We ran rev-vdW-DF2 on the band of the antisymmetric P-H stretch of PH2 bonded to Ge (one mode per cell) at the reacting site after the step PH3(g) → PH2* + H* (at two bonded surface atoms (bare Ge and bare Ge)) on otherwise hydrogen-covered germanium (110) face (1.4 nm² supercell) (remark: the product may have lower forms) and found that its harmonic normal-mode frequency is 2306 cm⁻¹.

When the isolated neutral Rb–Re diatomic system (lowest state found, φ defined by V(r) = (Z_1Z_2e²/4πε_0r)φ(r)) is calculated with scalar-relativistic r²SCAN (remark: not checked against measurements; lacks spin-orbit coupling, which matters here), the interatomic screening function at 1.1 Å separation is 0.00400, the interatomic screening function at 1.2 Å separation is 0.00282, the interatomic screening function at 1.3 Å separation is 0.00201, the interatomic screening function at 1.4 Å separation is 0.00144, the interatomic screening function at 1.5 Å separation is 0.00102 and the interatomic screening function at 1.6 Å separation is 0.000720.